Within PET-MAD-S 1.6 (machine-learned potential), LaAg2Al2 (space group P4/nmm, tetragonal) is found to have an average volume per atom of 21.1 A^3/atom.
CdIn4P4Se(11-20) (space group R3m, rhombohedral) (6.3-Å-thick slab) was studied in PBEsol, where its surface energy γ equals 0.65 J m-2.
Within LDA, AgCu3Zn4 (space group P4/mmm, tetragonal) is found to have a density of states within about 0.4 eV of the Fermi energy of 0.253 states/eV per atom.
Within LDA, a neutral carbon vacancy (V_{C}) (site 6 of 7) in Sn2Si6C7Ge (space group R3m, rhombohedral) (simulation box of 48 atoms) is found to have a density of states within about 0.4 eV of the Fermi energy of 0.143 states/eV per atom.
A neutral palladium-on-zirconium antisite defect (Pd_{Zr}) in HfZr2Pd (space group P4/mmm, tetragonal) (simulation box of 32 atoms) was studied in r²SCAN, where its density of states within about 0.4 eV of the Fermi energy equals 0.872 states/eV per atom.
Mg2Au2Ag3 (space group C2/m) was studied in OFR2, where its density of states within about 0.2 eV of the Fermi energy equals 0.266 states/eV per atom.
Within HSE06, a lead-on-molybdenum substitution (Pb_{Mo}) (next to 2 V and 6 W) in VW5Mo6 (space group Immm, orthorhombic) (substitution level 1/12) is found to have a substitutional energy of 3.11 eV.
BiAs3Se6(010) (space group P21/m, monoclinic) (7.7-Å-thick slab) was studied in r²SCAN, where its electron affinity χ equals 4.61 eV.